DFT results

crystal, symmetry, case, functional, remark, surface formation energy [J/m^2]
AgBiCu15Ga8Al7Te32, P1, (110) surface, r2SCAN, perhaps lowered by a distortion, 0.31
CrNbO4, "Pbcn, #60", (110)-oriented surface, r2SCAN, -, 1.41
ScAl7O12, "R-3, #148", (2-1-13)-oriented surface, r2SCAN, -, 1.88
Zn3Ti2O7, "Cmc21, #36", (010)-oriented surface, r2SCAN, -, 1.05
ErPt3Ga2, "P63/mmc, #194", (10-12)-oriented surface, r2SCAN, -, 1.51
KTiO(OH)3, R3, (11-20) surface, r2SCAN, -, 0.24
Cu5O5N, P-1, (001) surface, r2SCAN+U+rVV10, -, 0.07
OsIr2, "Cmcm, #63", (001)-oriented surface, r2SCAN+rVV10, -, 3.12